DFT results

[r2SCAN meta-GGA] BeCr2Se4 (space group Fd-3m): current spin polarization along the optimal direction = 0.0 %, maximal altermagnetic spin-splitting energy = 0.00 eV, mean altermagnetic spin-splitting energy ⟨ΔE⟩ = 0.000 eV, energy gain of the most stable altermagnetic configuration over the lowest non-altermagnetic one = -17.1 meV per magnetic atom
[r2SCAN meta-GGA] YZrTaO6 (space group C2/c): magnetic moment per atom = 0.0 μB per atom